## C7H5Br2NO2 in P-1, at 4.5 GPa
B3LYP results
calculated min. direct gap: 4.061 eV